First-principles data

## Ir(111) with one atom added on the surface, reaction IrCl2* + CO(g) → IrCl2(CO)* at the added Ir atom (originally bonded to 3 Ir), periodic surface cell, 1.59 nm² in area
rev-vdW-DF2//r2SCAN+rVV10 results
remark: not checked against measurements; a state may be metastable
ΔE<sub>uptake</sub> of the ligand: -2.17 eV

## non-crystalline Si<sub>3</sub>N<sub>4</sub>, one Ne atom, at the migration bottleneck of one glass model, inside a ring with 5 Si and 5 N members, centred 2.01 Å from the nearest atom before gas insertion, tightest contact 2.23 Å from guest Ne to host N
rev-vdW-DF2 on r2SCAN+rVV10 geometries results
remark: not checked against measurements; a learned potential made the glass
permeation barrier (highest point on the lowest-barrier path through the glass, relative to the free gas): 2.95 eV
migration energy E<sub>m</sub> (deepest site to the peak of the lowest-barrier path across the glass): 2.75 eV

## GaAs (F-43m) with 6.25% of the As atoms replaced by C (1.4×10²¹ cm⁻³), periodic dopants in the neutral charge state, lattice vectors of the r2SCAN-relaxed undoped host, spin-orbit effects omitted
HSE06 on r2SCAN geometries results
remark: not checked against measurements
Fermi energy measured down from the top of the valence band in the dopant-free host with as many holes and a uniform neutralizing background: 0.358 eV

## TaMoN (P4/nmm)
r2SCAN results
remark: the lattice has imaginary phonons at 295 K in one or more functionals
a-axis length: 3.078 Å
c: 7.815 Å
experimental value: a = 3.081, c = 7.8 Å (Z phase, filled θ-CuTi type)

## MoO<sub>2</sub>Cl<sub>2</sub>* dissociation to MoO<sub>2</sub>Cl* + Cl* on O/Mo(110) with 6.2 O atoms/nm², slab area 1.12 × 10⁻¹⁴ cm² per cell
harmonic transition-state theory on rev-vdW-DF2 results
remark: this method missed its lab check on clean surfaces' barriers; the layer rearranges into a higher form than its reference, and a lower one may exist; no saddle, and the path may rise further; may be too fast, as any rise to the separated fragments isn't counted
log10(reaction probability per collision from the gas) at 300 °C, site blocking by the layer ignored: 0.0

## reaction Ti(CH3CH(CH3)O)2(NH2)* → Ti(CH3CH(CH3)OH)(CH3CH(CH3)O)(NH)* on N/Ti-terminated TiN(100)
harmonic transition-state theory on r2SCAN+rVV10//rev-vdW-DF2 results
remark: the same calculation in rev-vdW-DF2 missed its lab check on barriers
log10 k<sub>fwd</sub> (s⁻¹) at 200 °C: -5.6
log10 k<sub>fwd</sub> (s⁻¹) at 300 °C: -2.3
log10 k<sub>fwd</sub> (s⁻¹) at 400 °C: 0.0
base-10 logarithm of the reverse reaction rate constant in s⁻¹ at 300 °C: 12.6

## reaction Ti(N(CH3)2)4* → Ti(CH3NCH2)(N(CH3)2)3* + H* on Al-terminated Al3Ti(110)
RPBE//rev-vdW-DF2 results
remark: the barrier may be too low, as DFT didn't follow the whole path
transition-state energy referenced to the vapor-phase reactant: 2.02 eV

## bare W(110), reaction Mo(NtBu)2(NMe2)2 → Mo(NtBu)(NMe2)2* + NtBu* (Mo(NtBu)2(NMe2)2 = bis(tert-butylimido)bis(dimethylamido)molybdenum) at a full inhibitor layer of butanethiol (bound by BuSH → C4H9* + S* + ½ H2; 2.7 per nm²), 1.48 nm² cell, gas at 10 Pa
transition-state theory on rev-vdW-DF2//r2SCAN+rVV10 results
remark: not checked against measurements; from a constrained structure, not a true saddle; the inhibitors move aside, over an unknown barrier; with estimated vibrations
log10 of the first-order rate constant for reaction of the adsorbed species, in s⁻¹, at 250 °C: -12.8